atomic I on Si-terminated tetragonal WSi2(112) with 4.8 CH3 per nm² preadsorbed, 1.24 nm² cell | rev-vdW-DF2 (remark: the surface itself rearranges) | shortest I–Si bond length between adsorbate and surface 2.65 Å | shortest I–W bond length between adsorbate and surface 2.99 Å
atomic I adsorbed on Si-terminated CoSi2(111) precovered with 1.3 iPr-amd per nm², 1.49 nm² cell, iPr-amd: N,N'-diisopropylacetamidinate | rev-vdW-DF2 | shortest I–Si bond length between adsorbate and surface 2.69 Å | shortest I–Co bond length between adsorbate and surface 2.77 Å